Simulation summary

Within DFT-r2SCAN, an O atom (neighbours Ga at 1.81 Å (which has 3 O), Zn at 1.99 Å (4 O), Zn at 2.11 Å (4 O), In at 2.30 Å (6 O); 3.06 Å from the defect) at an O vacancy (charge +1; the missing O was bonded to 1 In and 2 Ga; nearest metals Ga at 1.8 Å, Ga at 1.8 Å, In at 2.3 Å, Zn at 3.1 Å and Ga at 3.4 Å) in amorphous In-Ga-Zn oxide (In:Ga:Zn = 1:1:2) (remark: a learned potential made the glass; this form is never the stable one in HSE06) is found to have a l = 0 component of the spin population in the atom's PAW augmentation sphere of 0.003 electrons and a l = 1 projected spin population in the atom's PAW augmentation sphere of 0.045 electrons. Within LAK on r2SCAN geometries, an In atom (neighbours O at 2.07, 2.11, 2.15, 2.16 and 2.21 Å; nearest metal Ga at 2.98 Å; 7.3 Å from the defect) at an O vacancy holding two H (charge +1; as one H on metal and a hydroxyl; the missing O was bonded to 1 In, 1 Ga and 1 Zn; nearest metals Ga at 1.7 Å, Zn at 2.0 Å, Zn at 2.9 Å, In at 3.0 Å and In at 3.6 Å) in amorphous InGaZnO4 with a low mass density of 5.24 g cm⁻³ (remark: a learned potential made the glass) is found to have a l = 0 component of the spin population in the atom's PAW augmentation sphere of 0.003 electrons, a l = 1 projected spin population in the atom's PAW augmentation sphere of 0.000 electrons and a d component of the site-projected spin magnetisation (PAW sphere) of 0.000 electrons. Within LAK on r2SCAN geometries, a Zn atom (neighbours O at 1.96, 1.97, 1.98 and 2.06 Å; H at 1.85 Å; nearest metal Ga at 2.96 Å; 1.85 Å from the defect) at an O vacancy holding one H (charge 0; as H on metal; the missing O was bonded to 2 Ga and 1 Zn; nearest metals Ga at 1.6 Å, Ga at 1.8 Å, Zn at 2.2 Å, Ga at 2.9 Å and Ga at 3.1 Å) in amorphous Ga-Zn-O with Ga:Zn = 5:1 (remark: a learned potential made the glass; it may ionize in a larger cell; this form is never the stable one in HSE06) is found to have a l = 0 component of the spin population in the atom's PAW augmentation sphere of 0.006 electrons, a l = 1 projected spin population in the atom's PAW augmentation sphere of 0.007 electrons and a d component of the site-projected spin magnetisation (PAW sphere) of 0.007 electrons. Within DFT-r2SCAN, an O atom (neighbours Ga at 1.85 Å (which has 4 O), Ga at 1.89 Å (4 O), Ga at 1.89 Å (3 O); 3.06 Å from the defect) at an O vacancy holding one H (charge 0; as H on metal; the missing O was bonded to 3 Ga; nearest metals Ga at 1.6 Å, Ga at 2.1 Å, Ga at 2.1 Å, Zn at 3.4 Å and Ga at 3.5 Å) in amorphous Ga-Zn-O with Ga:Zn = 2:1 (remark: a learned potential made the glass; this form is never the stable one in HSE06) is found to have a l = 0 component of the spin population in the atom's PAW augmentation sphere of 0.008 electrons and a l = 1 projected spin population in the atom's PAW augmentation sphere of 0.042 electrons. Within HSE06 on r2SCAN geometries, a Zn atom (neighbours O at 1.96, 2.00, 2.00 and 2.02 Å; H at 1.76 Å; nearest metal Zn at 2.88 Å; 1.76 Å from the defect) at an O vacancy holding two H (charge +1; as two H on metals; the missing O was bonded to 2 In and 2 Zn; nearest metals Zn at 1.9 Å, In at 2.1 Å, In at 2.3 Å, Zn at 3.0 Å and Zn at 3.4 Å) in amorphous In-Zn-O with In:Zn = 1:2 (remark: a learned potential made the glass; this form is never the stable one in HSE06) is found to have a l = 0 component of the spin population in the atom's PAW augmentation sphere of -0.008 electrons, a l = 1 projected spin population in the atom's PAW augmentation sphere of 0.000 electrons and a d component of the site-projected spin magnetisation (PAW sphere) of 0.065 electrons. Within DFT-r2SCAN, an In atom (neighbours O at 2.05, 2.07, 2.10, 2.13 and 2.32 Å; nearest metal In at 3.20 Å; 4.96 Å from the defect) at an O vacancy holding one H (charge 0; as H on metal; the missing O was bonded to 2 Ga and 1 Zn; nearest metals Ga at 1.7 Å, Ga at 1.8 Å, Zn at 2.0 Å, Ga at 3.5 Å and Zn at 3.6 Å) in non-crystalline In–Ga–Zn oxide with [In]:[Ga]:[Zn] = 1:3:2 (remark: a learned potential made the glass; this form is never the stable one in HSE06) is found to have a l = 0 component of the spin population in the atom's PAW augmentation sphere of 0.003 electrons, a l = 1 projected spin population in the atom's PAW augmentation sphere of 0.003 electrons and a d component of the site-projected spin magnetisation (PAW sphere) of 0.001 electrons. An O atom (neighbours Zn at 1.90 Å (which has 3 O), Zn at 1.95 Å (4 O), In at 2.14 Å (6 O); 2.79 Å from the defect) at an O vacancy (charge +1; the missing O was bonded to 1 In and 3 Zn; nearest metals Zn at 1.7 Å, Zn at 1.7 Å, Zn at 1.9 Å, In at 2.4 Å and Ga at 3.6 Å) in non-crystalline In–Ga–Zn oxide with [In]:[Ga]:[Zn] = 1:1:4 was studied in LAK on r2SCAN geometries (remark: a learned potential made the glass; this form is never the stable one in HSE06), where its l = 0 component of the spin population in the atom's PAW augmentation sphere equals 0.008 electrons and its l = 1 projected spin population in the atom's PAW augmentation sphere equals 0.078 electrons. Within HSE06 on r2SCAN geometries, a Zn atom (neighbours O at 1.91, 1.96, 1.99 and 2.03 Å; nearest metal Zn at 2.94 Å; 4.34 Å from the defect) at an O vacancy (charge +1; the missing O was bonded to 1 Ga and 3 Zn; nearest metals Ga at 2.0 Å, Zn at 2.2 Å, Zn at 2.3 Å, Zn at 2.7 Å and Zn at 3.3 Å) in amorphous Ga-Zn oxide (Ga:Zn = 1:2) (remark: a learned potential made the glass; this form is never the stable one in HSE06) is found to have a l = 0 component of the spin population in the atom's PAW augmentation sphere of 0.002 electrons, a l = 1 projected spin population in the atom's PAW augmentation sphere of 0.002 electrons and a d component of the site-projected spin magnetisation (PAW sphere) of 0.002 electrons. Within LAK on r2SCAN geometries, a Zn atom (neighbours O at 1.92, 2.00, 2.08 and 2.20 Å; H at 1.87 Å; nearest metal Zn at 2.60 Å; 1.87 Å from the defect) at an O vacancy holding one H (charge 0; as H on metal; the missing O was bonded to 2 In and 2 Zn; nearest metals Zn at 1.9 Å, Zn at 2.1 Å, In at 2.1 Å, In at 2.3 Å and In at 3.7 Å) in non-crystalline In–Ga–Zn oxide with [In]:[Ga]:[Zn] = 5:1:6 (remark: a learned potential made the glass; this form is never the stable one in HSE06) is found to have a l = 0 component of the spin population in the atom's PAW augmentation sphere of 0.005 electrons, a l = 1 projected spin population in the atom's PAW augmentation sphere of 0.009 electrons and a d component of the site-projected spin magnetisation (PAW sphere) of 0.019 electrons. Within DFT-r2SCAN, an In atom (neighbours O at 2.07, 2.13, 2.23, 2.25, 2.26 and 2.27 Å; nearest metal Ga at 3.06 Å; 4.51 Å from the defect) at an O vacancy (charge +1; the missing O was bonded to 1 Ga and 3 Zn; nearest metals Ga at 1.8 Å, Zn at 1.9 Å, Zn at 2.1 Å, Zn at 2.6 Å and Ga at 3.1 Å) in non-crystalline In–Ga–Zn oxide with [In]:[Ga]:[Zn] = 1:3:6 (remark: a learned potential made the glass; this form is never the stable one in HSE06) is found to have a l = 0 component of the spin population in the atom's PAW augmentation sphere of 0.004 electrons, a l = 1 projected spin population in the atom's PAW augmentation sphere of 0.003 electrons and a d component of the site-projected spin magnetisation (PAW sphere) of 0.001 electrons. Within LAK on r2SCAN geometries, an O atom (neighbours Ga at 1.83 Å (which has 3 O), Ga at 1.89 Å (5 O), Ga at 1.99 Å (5 O); 2.93 Å from the defect) at an O vacancy (charge +1; the missing O was bonded to 3 Ga; nearest metals Ga at 1.8 Å, Ga at 1.8 Å, Ga at 2.1 Å, Ga at 3.6 Å and Ga at 3.7 Å) in amorphous In-Ga oxide (In:Ga = 1:5) (remark: a learned potential made the glass; this form is never the stable one in HSE06) is found to have a l = 0 component of the spin population in the atom's PAW augmentation sphere of 0.006 electrons and a l = 1 projected spin population in the atom's PAW augmentation sphere of 0.059 electrons. Within HSE06 on r2SCAN geometries, an H atom (neighbours Zn at 1.75 Å (which has 3 O), In at 2.11 Å (5 O), Zn at 2.20 Å (4 O); nearest O at 2.74 and 2.93 Å) at an O vacancy holding one H (charge 0; as H on metal; the missing O was bonded to 1 In and 3 Zn; nearest metals Zn at 1.9 Å, Zn at 2.2 Å, In at 2.2 Å, Zn at 2.4 Å and Zn at 3.2 Å) in non-crystalline In–Ga–Zn oxide with [In]:[Ga]:[Zn] = 2:1:3 (remark: a learned potential made the glass; it may ionize in a larger cell; this form is never the stable one in HSE06) is found to have a l = 0 component of the spin population in the atom's PAW augmentation sphere of 0.003 electrons. An In atom (neighbours O at 2.11, 2.14 and 2.37 Å; nearest metal In at 3.15 Å; 2.69 Å from the defect) with the most spin in its sphere at an O vacancy holding one H (charge 0; as H on metal; the missing O was bonded to 2 In and 1 Ga; nearest metals Ga at 1.6 Å, In at 2.2 Å, In at 2.7 Å, Ga at 3.1 Å and Ga at 3.4 Å) in amorphous In-Ga-O with In:Ga = 1:2 was studied in DFT-r2SCAN (remark: a learned potential made the glass; this form is never the stable one in HSE06), where its l = 0 component of the spin population in the atom's PAW augmentation sphere equals 0.265 electrons, its l = 1 projected spin population in the atom's PAW augmentation sphere equals 0.050 electrons and its d component of the site-projected spin magnetisation (PAW sphere) equals -0.004 electrons. An H atom (neighbours Zn at 1.65 Å (which has 3 O), Zn at 1.68 Å (3 O); nearest O at 2.71 and 2.74 Å) at an O vacancy holding two H (charge +1; as two H on metals; the missing O was bonded to 4 Zn; nearest metals Zn at 1.8 Å, Zn at 1.9 Å, Zn at 2.3 Å, Zn at 2.4 Å and Zn at 3.1 Å) in amorphous In-Zn-O with In:Zn = 1:5 was studied in DFT-r2SCAN (remark: a learned potential made the glass; the structure isn't a minimum in HSE06; this form is never the stable one in HSE06), where its l = 0 component of the spin population in the atom's PAW augmentation sphere equals 0.001 electrons. Within HSE06 on r2SCAN geometries, a Ga atom (neighbours O at 1.82, 1.85 and 1.86 Å; nearest metal Ga at 2.90 Å; 2.0 Å from the defect) with the most spin in its sphere at an O vacancy (charge +1; the missing O was bonded to 2 Ga and 1 Zn; nearest metals Ga at 1.8 Å, Ga at 2.0 Å, Zn at 2.6 Å, Zn at 3.0 Å and Zn at 3.4 Å) in amorphous Ga-Zn-O with Ga:Zn = 1:5 (remark: a learned potential made the glass; this form is never the stable one in HSE06) is found to have a l = 0 component of the spin population in the atom's PAW augmentation sphere of 0.044 electrons, a l = 1 projected spin population in the atom's PAW augmentation sphere of 0.075 electrons and a d component of the site-projected spin magnetisation (PAW sphere) of 0.014 electrons. Within HSE06 on r2SCAN geometries, a Ga atom (neighbours O at 1.88, 1.90 and 1.92 Å; H at 1.71 Å; nearest metal Ga at 3.10 Å; 1.71 Å from the defect) at an O vacancy holding one H (charge 0; as H on metal; the missing O was bonded to 3 Ga; nearest metals Ga at 1.8 Å, Ga at 1.8 Å, Ga at 1.9 Å, Ga at 3.1 Å and Ga at 3.7 Å) in non-crystalline Ga2O3 (remark: a learned potential made the glass; this form is never the stable one in HSE06) is found to have a l = 0 component of the spin population in the atom's PAW augmentation sphere of 0.013 electrons, a l = 1 projected spin population in the atom's PAW augmentation sphere of 0.023 electrons and a d component of the site-projected spin magnetisation (PAW sphere) of 0.010 electrons. A Zn atom (neighbours O at 1.92, 1.94, 2.05 and 2.23 Å; nearest metal Zn at 2.90 Å; 2.14 Å from the defect) at an O vacancy (charge +1; the missing O was bonded to 1 In, 1 Ga and 1 Zn; nearest metals Ga at 1.9 Å, In at 2.1 Å, Zn at 2.1 Å, Zn at 3.4 Å and Ga at 3.5 Å) in amorphous In-Ga-Zn oxide (In:Ga:Zn = 1:2:1) was studied in LAK on r2SCAN geometries (remark: a learned potential made the glass; this form is never the stable one in HSE06), where its l = 0 component of the spin population in the atom's PAW augmentation sphere equals 0.005 electrons, its l = 1 projected spin population in the atom's PAW augmentation sphere equals 0.006 electrons and its d component of the site-projected spin magnetisation (PAW sphere) equals 0.006 electrons. An O atom (neighbours Ga at 1.84 Å (which has 4 O), Ga at 1.86 Å (4 O), Zn at 2.08 Å (5 O); 2.91 Å from the defect) at an O vacancy (charge +1; the missing O was bonded to 3 Ga and 1 Zn; nearest metals Ga at 1.7 Å, Ga at 2.0 Å, Ga at 2.4 Å, Zn at 2.6 Å and Ga at 3.6 Å) in amorphous In-Ga-Zn oxide (In:Ga:Zn = 1:4:1) was studied in LAK on r2SCAN geometries (remark: a learned potential made the glass; this form is never the stable one in HSE06), where its l = 0 component of the spin population in the atom's PAW augmentation sphere equals 0.004 electrons and its l = 1 projected spin population in the atom's PAW augmentation sphere equals 0.054 electrons. An O atom (neighbours Zn at 1.96 Å (which has 4 O), Zn at 2.01 Å (4 O), Zn at 2.12 Å (5 O), In at 2.21 Å (6 O); H at 2.19 Å; 2.19 Å from the defect) at interstitial H (charge 0; as H on metal; nearest metals Zn at 1.9 Å, Zn at 2.2 Å, Zn at 2.7 Å, Zn at 2.7 Å and Zn at 2.9 Å) in amorphous In-Zn-O with In:Zn = 1:3 was studied in DFT-r2SCAN (remark: a learned potential made the glass; this form is never the stable one in HSE06), where its l = 0 component of the spin population in the atom's PAW augmentation sphere equals 0.007 electrons and its l = 1 projected spin population in the atom's PAW augmentation sphere equals 0.132 electrons. Within HSE06 on r2SCAN geometries, an In atom (neighbours O at 2.12, 2.12, 2.13, 2.21 and 2.21 Å; nearest metal In at 3.15 Å; 2.12 Å from the defect) at an O vacancy (charge +1; the missing O was bonded to 2 In and 1 Ga; nearest metals In at 1.8 Å, In at 2.1 Å, Ga at 2.6 Å, Ga at 3.2 Å and Ga at 3.4 Å) in amorphous In-Ga oxide (In:Ga = 2:1) (remark: a learned potential made the glass; this form is never the stable one in HSE06) is found to have a l = 0 component of the spin population in the atom's PAW augmentation sphere of 0.017 electrons, a l = 1 projected spin population in the atom's PAW augmentation sphere of 0.023 electrons and a d component of the site-projected spin magnetisation (PAW sphere) of 0.011 electrons.